Simulation summary

crystal	space group	system	theory	ionization potential [eV]	observed
(001) CaMgSi surface	Pnma	slab thickness = 12.4 Å	GGA-PBE	2.6	-
SnO	Pmn21	sheet, 1-layer	r2SCAN+rVV10	5.7	SnO (P4/nmm): ionisation energy = 4.65 eV (film, p-type, measured in air, photoelectron spectroscopy in air)
Ge2STe	Cm	(010) surface, 6.0 Å film	HSE06	5.0	-
(11-20) delafossite AgInO2 surface	R-3m	slab thickness = 9.8 Å	r²SCAN	5.2	-
(001) orthorhombic KO4Cl surface	-	slab thickness = 3.6 Å	GGA-PBE	7.1	-
(0001) K3P surface	P63/mmc	slab thickness = 19.4 Å	r²SCAN	2.0	-
(100) SrCdSbF surface	P4/nmm	slab thickness = 4.4 Å	RPBE	3.4	-
berndtite (SnS2)	P-3m1	sheet, 4L	PBE+D3(BJ)	6.6	SnS2 (P-3m1): ionisation energy = 6.44 eV (single crystal, 300 K, slight surface contamination, possible band bending, XPS)